{"formula": "Fe5Ga2Si", "sg": "I4/mmm", "xc": "TASK", "N(E) within ~0.2 eV of E_F [states/eV per atom]": 0.841, "spin polarization near E_F [%]": -64.49, "maximum local spin moment [Bohr magnetons]": 2.693}
{"formula": "C8H18N2O4", "sg": "C2/m", "case": "pressure: 1 GPa", "xc": "PET-OMat-S+D3(BJ) (machine-learned potential)", "lowest ω_opt(Γ) (< 0 if imaginary) [1/cm]": -106.4}
{"formula": "AlGaSSe2", "sg": "P4_3", "xc": "HSE06", "configurational energy (Pmm2 ordering taken as zero) [meV/atom]": 1.499}
{"formula": "Sr2Ti2Sb2OF2", "sg": "I4/mmm", "case": "ε_biax = +2% in the (001) plane", "xc": "PBEsol", "N(E) within ~0.2 eV of E_F [states/eV per atom]": 0.423, "E_strained − E_unstrained [meV/atom]": 7.168, "mean in-plane stress (negative in compression) [GPa]": 3.053}
{"formula": "CsIBr6", "sg": "P-1", "case": "starting from the P1 structure", "xc": "TM", "ΔE_f [eV atom⁻¹]": -0.77}
{"formula": "TiAlBr6", "sg": "R-3", "xc": "PET-OMat-S (machine-learned potential)", "remark": "without LO-TO splitting", "ω_max(Γ) [1/cm]": 272}
{"formula": "Sb4SeTe5", "sg": "Imm2", "case": "pressure: 4.5 GPa", "xc": "r²SCAN", "longest Se bond length in the first coordination shell [Å]": 3.049, "volume strain ε_V [%]": -7.821}
{"formula": "double perovskite Ba2YSbO6", "xc": "SCAN+rVV10", "electron effective mass m* [mₑ]": 0.42}
{"formula": "C9H7As3", "sg": "P-1", "case": "at 1 GPa", "xc": "rVV10", "average volume per atom [Å³/atom]": 12.5}
{"formula": "VTe2", "sg": "P63mc", "case": "+2.25% biaxial strain in the (0001) plane", "xc": "vdW-DF2", "N(E) within ~0.2 eV of E_F [states/eV per atom]": 0.856, "spin polarization near E_F [%]": 77.34, "maximum local spin moment [Bohr magnetons]": 1.541}
{"formula": "RhBiSe", "sg": "P213", "case": "at 3 GPa", "xc": "PBEsol", "electron effective mass m* [mₑ]": 0.35}
{"formula": "magnesium hexafluorozirconate", "sg": "P4/mmm", "case": "P4/mmm ordered phase, 67% dissimilar pairs", "xc": "MACE-MPA-0 (machine-learned potential)", "configurational energy (Fm-3m ordering taken as zero) [meV/atom]": 82.64}
{"formula": "plutonium(III) oxysulfide", "sg": "P-3m1", "case": "uniaxial ε_[0001] = +2.4%, ε_⊥ = 0", "xc": "PBEsol+U+SOC", "net magnetization [Bohr magnetons per atom]": 1.88}
{"formula": "ScPb2TaO6", "sg": "P4/mmm", "case": "at 8 GPa", "xc": "PBEsol", "theoretical band gap [eV]": 1.85}
{"formula": "BaAs3", "sg": "C2/m", "case": "-1% strain applied along the [001] axis", "xc": "AM05", "N(E) within ~0.2 eV of E_F [states/eV per atom]": 0.105, "E_strained − E_unstrained [meV/atom]": 0.427, "applied uniaxial stress (σ > 0 for tension) [GPa]": -0.513}
{"formula": "Ga3In2P2Sb3", "sg": "I-4m2", "xc": "r²SCAN", "average volume per atom [Å³/atom]": 27.5}
{"formula": "PbZn7O8", "sg": "P3m1", "case": "ε_biax = +3% in the (0001) plane", "xc": "HSE06", "theoretical minimum direct band gap [eV]": 3.211}
{"formula": "La2Pd4P3", "sg": "I-4m2", "xc": "r²SCAN", "lowest ω_opt(Γ) (< 0 if imaginary) [1/cm]": 66.18}
{"formula": "C6H4BCl3N2Se", "sg": "C2/m", "case": "pressure: 6 GPa", "xc": "rVV10", "remark": "without LO-TO splitting", "ω_max(Γ) [1/cm]": 3218}
{"formula": "CdHgSeTe", "sg": "Pmm2", "case": "+3% biaxial strain in the (010) plane, other dimensions held", "xc": "HSE06", "theoretical minimum direct band gap [eV]": 0.281}
{"formula": "FePt2Rh", "sg": "I-4m2", "xc": "HISS", "theoretical band gap [eV]": 0.00}
{"formula": "Hf3TiS4Se4", "sg": "P-3m1", "case": "+1.5% biaxial strain in the (0001) plane", "xc": "vdW-DF-cx", "remark": "doubtful: the gap is so narrow that the bands may be crossed or inverted", "theoretical minimum direct band gap [eV]": 0.236}
{"formula": "Li3PdGa3Sn2", "sg": "P-62m", "xc": "PET-MAD-S 1.6 (machine-learned potential)", "lowest ω_opt(Γ) (< 0 if imaginary) [1/cm]": 73.52}
{"formula": "Y2CoWO6", "sg": "R-3", "case": "spins alternating (10-11) planes", "xc": "PBEsol", "maximum local spin moment [Bohr magnetons]": 1.915}